When tetragonal ordered Ga0.5Al0.5Se (I4/mcm, #140) is calculated with r²SCAN, the electron mass (in the ab plane) is 0.40 m_e and the electron mass (along c) is 0.25 m_e.
When RbAcCoO4 (P21/m) is calculated with r²SCAN+U, the electron mass (along a) is 31 m_e.
When C10H7FN2O2 (P21) is calculated with r²SCAN+rVV10, the electron mass (along a) is 3.2 m_e and the electron mass (along b) is 5.2 m_e.
When monoclinic Cs3YAc2O6 (C2/m, #12) is calculated with r²SCAN, the electron mass (along b) is 0.47 m_e, the electron mass (at 7° from the normal to the bc plane) is 0.51 m_e and the electron mass (at 7° from c) is 0.72 m_e.
We ran r²SCAN on Y2SbH3 (C2/m) and found that its electron mass (at 6° from the normal to the ab plane) is 0.33 m_e, its electron mass (at 6° from a) is 0.54 m_e and its electron mass (along b) is 0.89 m_e.
When CuCrZrS4 (Imma) is calculated with r²SCAN, the electron mass (along b) is 0.20 m_e, the electron mass (along a) is 0.36 m_e and the electron mass (along c) is 0.52 m_e.
When monoclinic C8H7ClO2S (P21/c, #14) is calculated with r²SCAN+rVV10, the electron mass (along b) is 1.5 m_e, the electron mass (at 29° from a) is 2.4 m_e and the electron mass (at 29° from the normal to the ab plane) is 2.8 m_e.
We ran r²SCAN+U on tetragonal TlBa2Cr2F11 (I4/mmm, #139) and found that its electron mass (in the ab plane) is 11 m_e and its electron mass (along c) is 6.7 m_e.
When monoclinic WF5 (C2/c, #15) is calculated with r²SCAN+U+rVV10, the electron mass (along c) is 1.7 m_e.
When CsNiI3 (P63/mmc) is calculated with r²SCAN+U+rVV10, the electron mass (in the ab plane) is 3.4 m_e and the electron mass (along c) is 11 m_e.
We ran r²SCAN+rVV10 on monoclinic C6H10ClN3 (C2/c, #15) and found that its electron mass (along c) is 4.4 m_e and its electron mass (along b) is 13 m_e.
When monoclinic Rb6AlSb3 (P21/m, #11) is calculated with r²SCAN+rVV10, the electron mass (normal to the bc plane) is 0.19 m_e, the electron mass (along c) is 0.22 m_e and the electron mass (along b) is 0.45 m_e.